Calculated properties

[DFT-r2SCAN] Ti3SiC2 (#194), point defect Ag_Ti, the lowest of the inequivalent sites: Bader charge of Ag = 0.06 e, magnetic moment of Ag = 0 μB, relaxation volume = 4.0 Å³, shortest Ag-C distance = 2.40 Å, shortest Ag-Si distance = 2.63 Å, shortest Ag-Ti distance = 3.08 Å
[DFT-r2SCAN] Ag interstitial in a-Si2N2O, charge +1, mean over cells' lowest sites (remark: a learned potential made the glass; the guest binds to a flaw of the glass in some cells): Bader charge of Ag = 0.66 e, net spin moment = 0.0 μB
[DFT-r2SCAN] Ni2Si (Pnma), Ag migration by the vacancy mechanism, on Ni's site, paired with a vacancy of Ni, axes b < a < c: Bader charge of Ag (in the lowest state) = -0.10 e, magnetic moment of Ag (in the lowest state) = 0 μB, relaxation volume (in the lowest state) = 2.8 Å³, shortest Ag-Si distance (in the lowest state) = 2.51 Å, shortest Ag-Ni distance (in the lowest state) = 2.58 Å
[DFT-r2SCAN] an extra Ag atom in amorphous HfO2, charge -1, mean over cells' lowest sites (remark: a learned potential made the glass; an electronic state is unsure): Bader charge of Ag = -0.35 e, net spin moment = 0.0 μB
[DFT-r2SCAN] OsAl (#221), point defect Ag_Os: Bader charge of Ag = -0.92 e, magnetic moment of Ag = 0 μB, relaxation volume = 3.4 Å³, shortest Ag-Al distance = 2.68 Å, shortest Ag-Os distance = 2.99 Å
[DFT-r2SCAN] TaN (#189), point defect Ag_Ta, the lowest of the inequivalent sites: Bader charge of Ag = 0.26 e, magnetic moment of Ag = 0 μB, relaxation volume = 2.0 Å³, shortest Ag-N distance = 2.19 Å
[DFT-r2SCAN] NbN (#187), Ag diffusion via vacancies, on N's site, paired with a vacancy of N: Bader charge of Ag (at the transition state) = -0.60 e, magnetic moment of Ag (at the transition state) = 0 μB, relaxation volume (at the transition state) = 18.2 Å³, shortest Ag-N distance (at the transition state) = 2.15 Å, shortest Ag-Nb distance (at the transition state) = 2.38 Å
[DFT-r2SCAN] RhSi (#62), point defect Ag_Si: Bader charge of Ag = -0.06 e, magnetic moment of Ag = 0 μB, relaxation volume = 6.9 Å³, shortest Ag-Rh distance = 2.59 Å, shortest Ag-Si distance = 2.62 Å